DFT results

At the DD-PBE0 on HSE06 geometries level, Cr on Si's site in 4H-SiC (P63mc) (4H polytype, charge -2, spin 2, on the quasi-cubic site of Si, about C3v symmetry, nucleus: Cr with 4 C at 2.05 to 2.07 Å, part of the defect and with the most spin) (remark: transition-metal guests' couplings missed their lab check; the orbital term is left out, and may be large) shows an isotropic ⁵³Cr hyperfine coupling constant of 14.3 MHz and an axial part (A∥ − A_iso)/2 of the ⁵³Cr hyperfine tensor of 4.86 MHz. At the PBEsol ΔSCF on r²SCAN+rVV10 geometries level, a Cl atom (in Cl2Si; bonded to Si, and to Co of the surface) of reacted SiHCl3 (split into Cl2Si (on Co), H (on Co) and Cl (on Co)) on clean Co(0001) surface (adsorbate coverage of 1.19 per nm²) (remark: not checked against measurements; other products may be lower) shows a Cl 2p3/2 core-electron binding energy shift (ΔCEBE) relative to Cl bound to Si in an isolated SiHCl3 molecule once the adsorbate-free substrate's work function is added of -2.68 eV. At the r²SCAN ΔSCF on r²SCAN+rVV10 geometries level, an Al atom (in C2H5Al; bonded to C, and to 4 W of the surface) of reacted AlEt3 (split into C2H5Al (on W) and 2 × C2H5 (on W)) on clean W(110) surface (adsorbate coverage of 0.88 per nm²) (remark: its lab check passed, but had no case like this; its calibration, in a metal, may not carry over; other products may be lower) shows an Al 2p3/2 core-level binding energy relative to E_F (calibrated against one experimental peak) of 71.79 eV. At the HSE06 level, N_O in a-InGaZnO4 (O site originally coordinated by Ga (1.84 Å), Zn (1.96 Å) and In (2.19 Å)) (remark: a learned potential made the glass; not checked against measurements, and a related check on crystals missed; one site in one model; includes a lasting rearrangement of the glass) shows a reaction energy ΔE for V_O (charge 0) + ½N2 → filled site (charge -1) with E_F at the conduction band minimum (negative if favourable) of 0.15 eV and a reaction energy ΔE for V_O (charge +2) + ½N2 → filled site (charge -1) with E_F at the conduction band minimum (negative if favourable) of 0.80 eV. At the r²SCAN+rVV10 level, the etch step (*Si)SiF3 + HF(g) + H2O(g) → *SiH + H2O(g) + SiF4(g) (HF breaking the last Si-Si back bond, with H2O as the proton's relay; once the site has reacted with 2 HF) on Si(111) with one H bonded to every outermost Si atom (1.15 nm^2 surface supercell) (remark: the product probably lies well above its usual form) shows a r(Si–H) for the newly formed bond, product of 1.51 Å. At the RPBE on r²SCAN geometries level, Zr_Cu at the ISF on the (111) plane in Cu (Fm-3m) (remark: not checked against measurements) shows a ΔE_seg (site adjacent to the fault plane, nearest position, negative = segregation favored) of -0.025 eV. At the rev-vdW-DF2 level, Ru(CO) adsorbed on Ru(0001) with a precoverage of 9.8 CO nm⁻² (cell cross-section 1.02 nm^2) (remark: an adsorbed state may be short-lived) shows a shortest bond from adsorbate Ru to surface Ru of 2.36 Å, a nearest surface Ru distance from adsorbate C of 2.07 Å, a Ru–C bond distance in the adsorbate of 2.00 Å and a C–O bond distance in the adsorbate of 1.18 Å. At the RPBE//rev-vdW-DF2 level, the reaction CCCC* → 2 C2* on Al/Co-terminated CoAl(110) shows a forward barrier E_a,fwd, referenced to the adsorbed reactant of 1.64 eV. According to r²SCAN on HSE06 geometries, La at the Zr position in monoclinic ZrO2 (P21/c) (charge +2, spin 3/2, about C1 symmetry, nucleus: Zr with 7 O at 2.01 to 2.35 Å, 6.66 Å from the atom with the most spin) (remark: a lower, rearranged state exists; the isotropic part lacks core polarization; in a test radical the isotropic part was over 25% off the all-electron value) has an axial hyperfine parameter b of ⁹¹Zr (defined by A∥ = a + 2b) of -0.47 MHz. According to a mean-field microkinetic model on rev-vdW-DF2 (worse than guessing on published processes), thermal ALD of TaSi2 on Si-terminated TaSi2(10-12) from Ta(CH3)3Cl2, then SiCl4, then H2 (doses: 10 Pa for 2 s then 100 Pa for 10 s then 100 Pa for 10 s, with 5 s purges) (remark: this model missed its lab check; the model has no sink for the precursor's carbon, so any that stays limits growth; saturation is unsure, as dense layers rebuild the surface; no growth of TaSi2, with solid C favoured; that may be false, as this functional puts deposition too far uphill; not yet steady) has a net areal density of Si atoms added per cycle at 200 °C of 0.00 atoms/nm², a net areal density of Ta atoms added per cycle at 200 °C of 0.0066 atoms/nm², a net areal density of Si atoms added per cycle at 300 °C of 0.041 atoms/nm² and a net areal density of Ta atoms added per cycle at 300 °C of 0.021 atoms/nm². According to PBEsol + Boltzmann transport with a constant mean free path, rock-salt HfC (Fm-3m) (r2SCAN structure) (remark: not checked against measurements) has a three-axis average of the transverse orbital MR at a field-mean free path product of 100 T nm of 1.7 %, a three-axis average of the transverse orbital MR at a field-mean free path product of 1000 T nm of 59 %, an orbital contribution to the longitudinal magnetoresistance at Bλ = 100 T nm, averaged over x, y and z of 0.14 % and an orbital contribution to the longitudinal magnetoresistance at Bλ = 1000 T nm, averaged over x, y and z of 2.9 %. At the PBEsol on r²SCAN+rVV10 geometries level, RP Sr3Ti2O7 ((001) film at +3% biaxial strain, space group Cmc21, the ideal Ruddlesden-Popper cell's axes a ≤ b) (remark: not checked against measurements) shows an average oxygen Born charge along a of -2.78 e, a mean Born charge of oxygen in the b direction of -2.78 e and a mean cc component of the Born effective charge tensor of O of -2.82 e. According to RPBE//rev-vdW-DF2, CHCHCHCHCHCHCHC adsorbed on Al-terminated θ-CuAl2(001) (remark: the same calculation in rev-vdW-DF2 missed its lab check) has a formation energy referenced to gas-phase CH4 and H2 of 10.64 eV. According to r²SCAN ΔSCF on HSE06 geometries, an O atom (bonded to 2 Si at 1.60 to 1.72 Å with an angle of 129°; 2.3 Å from the defect's centre; 1.0 Å into the amorphous SiO2 from the interface) at interstitial H (charge -1; 0.5 Å into the amorphous SiO2 from the interface) in a stack of SiO2-covered Si(111) (remark: atoms' shifts narrowly missed their lab check; one small model of the interface) has an E_B − ⟨E_B⟩ for O 1s (average taken inside the amorphous SiO2 without the defect) of -2.10 eV. At the DD-PBE0 on HSE06 geometries level, In at the Hf position in m-HfO2 (charge 0, spin 1/2, about C1 symmetry, nucleus: Hf with 7 O at 2.07 to 2.18 Å, 2.07 Å from the atom with the most spin) (remark: a lower, rearranged state exists) shows a Voronoi spin population of the atom of -0.017 electrons. According to HSE06, interstitial O in a stack of orthorhombic Hf0.5Zr0.5O2 between TiN(111) electrodes with 5.6 more O per nm² (embedded 2.6 Å in the electrode at interface 1, 6.3×10¹³ cm⁻²) (remark: one site in one model; run without spin; only its sign was checked against measurements) has an electron Schottky barrier shift (positive if the effective work function rises) of 0.05 eV. At the r2SCAN level, a Zn atom (bonded to 4 O; 3.75 Å from the defect) at interstitial H (charge -1; as a hydroxyl; nearest metals Zn at 2.3 Å, Zn at 2.4 Å, Zn at 2.8 Å, Zn at 2.8 Å and In at 2.8 Å) in amorphous oxide with a metal composition of In:Ga:Zn = 5:1:6 (remark: not checked against measurements; a learned potential made the glass; it may ionize in a larger cell; metals trap two of the electrons, and in HSE06 such forms are almost never as stable as charge +1; includes a lasting rearrangement of the glass; without the cell's charged background, about 0.2 eV higher per unit of positive charge; with the core hole its sign may differ) shows a Zn 1s binding energy shift in the initial-state approximation, relative to the Zn mean in the pristine film of 0.17 eV and a Zn 1s binding energy shift in the initial-state approximation, relative to the same atom without the defect of 0.09 eV. At the RPBE on rescaled r²SCAN geometries level, vacancy-trapped bromine in Mo (Im-3m) (exposed to HBr and H2 at 1 bar each, equilibrium vacancy population, compound formation suppressed) (remark: not checked against measurements) shows a log10 of the equilibrium concentration of dissolved Br in atoms per host atom at 100 °C of -58.4, a log10 of the equilibrium concentration of dissolved Br in atoms per host atom at 400 °C of -34.3 and a log10 of the equilibrium concentration of dissolved Br in atoms per host atom at 800 °C of -23.0. At the r²SCAN ΔSCF on r²SCAN+rVV10 geometries level, an N atom (in C8H25N4Zr; bonded to 2 C and Zr; one of 3 alike) of reacted Zr(NMe2)4 (turned into C8H25N4Zr (with H from the slab, on O)) on hydroxylated α-quartz SiO2(0001) (9.7 geminal OH/nm²) (adsorbate coverage of 0.70 per nm²) (remark: not checked against measurements; other products may be lower) shows a core-level shift (CLS) of N 1s relative to N with 2 C and one Zr as bonded neighbours in the isolated Zr(NMe2)4 molecule of -0.23 eV, a nitrogen 1s binding-energy shift due to initial-state effects, relative to N bonded to 2 C and Zr in an isolated TDMAZr molecule of 0.43 eV and a final-state (screening) part of the N 1s shift (relative to N bonded to 2 C and Zr in gaseous Zr(NMe2)4) of -0.66 eV. At the r²SCAN+rVV10 level, tetragonal (P42/nmc) HfO2 with Ba on 3.12% of the cation sites and compensating vacancies on 1.56% of the O sites (clamped to the polar phase's (001) plane at 0% biaxial strain, in its own lowest orientation, one quasi-random Hf31BaO63 cell) (remark: the tetragonal cell is distorted, and is tetragonal only on average) shows an average QTAIM atomic charge of Ba of 1.54 e, an average QTAIM atomic charge of Hf of 2.73 e and an average QTAIM atomic charge of O of -1.37 e. According to CCSD(T)//ωB97X-D3(BJ), the gas-phase dissociation CoHF2 → CoF2 + H (remark: not checked against measurements; spin-contaminated) has a D_0 of 1.31 eV. According to HSE06, a vacancy on the As sublattice in zinc-blende GaAs (ground-state structure at each charge state q) (remark: a charge isn't stable at this strain) has a formation energy relative to the unstrained crystal at -2% biaxial strain in the (001) plane, most stable orientation, defect charge +3, Fermi energy at the valence band edge of 468 meV and a change in defect formation energy at -1% strain under uniaxial stress along [110] for charge state +3, most favorable orientation, Fermi level at the VBM of 238 meV. According to r²SCAN+rVV10, the reaction SiHSiH3(g) + H* → SiH2(SiH3)* (insertion in a surface bond) at a surface Ge atom next to Si on hydrogen-passivated silicon (001) surface with 2×1 periodicity (periodic surface cell, 2.36 nm²) (remark: not checked against measurements; a structure isn't fully relaxed) has an E(product) − E(separated reactants) of -3.15 eV. At the ωB97M-V/C-PCM//B3LYP-D4 level, the aqueous cleavage of the Si-Si bond of SiF3-SiH3 (a cluster model of silicon) by HF (3 further explicit waters, etchant at 1 mol/L, an alternative to the lowest path found, associative path) (remark: this method missed its lab check) shows a Δ‡G at 25 °C (greatest increase from the reactants or any preceding local minimum) of 125.9 kJ/mol. At the HSE06 on r²SCAN+rVV10 geometries level, a T-phase (P42/nmc) Hf0.5Zr0.5O2 (001) film with 6 layers of metal ions and vacuum on both sides (indices defined for lattice constants 3.6, 3.6, 5.2 Å, hafnium and zirconium occupying alternate planes, double-sided adsorption with 2 NH3 per side in a 26 Å² cell) (remark: not checked against measurements; it may have no barrier to the lower form; sensitive to the arrangement of H; only metastable) shows an absolute vacuum-level difference between the two surfaces of 0.00 eV and an ionisation energy change ΔIE from the bare film (bulk band-edge reference, two-face average) of -3.62 eV. At the PBEsol on r²SCAN geometries level, an extra Mg atom in amorphous Si3N4 (Fermi level at mid-gap) (remark: not checked against measurements; a learned potential made the glass; no lower charge was tried; the guest binds to a flaw of the glass in some cells) shows a stable charge state q of 0.00 e. According to HSE06-D3(BJ)//r²SCAN+rVV10, the reaction Ni* + TMEDA(g) → Ni(TMEDA)* (TMEDA = tetramethylethylenediamine) at a top Ni atom (originally bonded to 5 Cl) on (10-14)-oriented NiCl2 surface (1.44 nm^2 surface supercell) (remark: not checked against measurements) has a ligand-uptake reaction energy of -1.69 eV. According to HSE06-D3(BJ)//r²SCAN+rVV10, the reaction O-H* + MoOF4 → O-MoF4(OH)* on OH-terminated amorphous Ta2O5 (4.7 OH nm⁻²) (simulation cell cross-section 1.27 nm²) (remark: not checked against measurements; one patch of a glass that a learned potential made; other bonds change too; the slab has a lower form) has an energy change from isolated reactants to adsorbed products, surface annealed of -1.52 eV. At the r2SCAN level, H at an interstitial site in amorphous In-Ga-Zn oxide (In:Ga:Zn = 3:1:1 at. ratio) (averaged over O sites with 1 In + 3 Zn neighbours) (remark: a learned potential made the glass; not checked against measurements) shows an energy relative to the average O site, charge +1 of -0.13 eV. According to r2SCAN, an O atom (bonded to 3 Ga; to 4 Ga without the defect; 2.40 Å from the defect) at interstitial H (charge -1; as H on metal; nearest metals Ga at 1.6 Å, Ga at 2.2 Å, Ga at 2.5 Å, Ga at 2.6 Å and Ga at 3.2 Å) in a-Ga2O3 (remark: such values missed their lab check; a learned potential made the glass; usually not the lowest form at this charge; includes a lasting rearrangement of the glass) has a ¹⁷O NMR quadrupolar coupling parameter C_Q of 4.72 MHz and a quadrupole asymmetry parameter η of 0.62. At the transition-state theory on optB88-vdW//r²SCAN+rVV10 level, RuO4 adsorbed on a full inhibitor layer of butanoic acid (bound by nPrCOOH + NH2* → C4H7O2* + NH3; 4.3 per nm²), less one molecule per cell, on amorphous Si3N4 with 4.3 NH2 and 4.3 NH per nm² (1.16 nm² cell) (remark: not checked against measurements; one patch of a glass that a learned potential made; the slab has a lower form; with estimated vibrations) shows an Arrhenius activation energy of molecular desorption at 250 °C of 0.44 eV, a log10 of the molecular desorption rate constant in s⁻¹ at 150 °C of 10.2, a log10 of the molecular desorption rate constant in s⁻¹ at 250 °C of 11.2 and a log10 of the molecular desorption rate constant in s⁻¹ at 350 °C of 11.9. According to PBEsol + non-self-consistent spin-orbit coupling on rescaled r²SCAN geometries, an unsupported 4.12-nm-thick nanosheet with (0001) faces, made of WC (P-6m2) (conduction along [1-100] at 300 K, 29 layers of atoms, each face ending in tungsten) (remark: not checked against measurements) has a ballistic electrical conductance per unit width with a rigid -0.2 eV shift of the Fermi level of 20.6 G₀/nm, a ballistic electrical conductance per unit width with a rigid -0.1 eV shift of the Fermi level of 19.0 G₀/nm, a ballistic electrical conductance per unit width with a rigid +0.1 eV shift of the Fermi level of 15.3 G₀/nm and a ballistic electrical conductance per unit width with a rigid +0.2 eV shift of the Fermi level of 13.6 G₀/nm.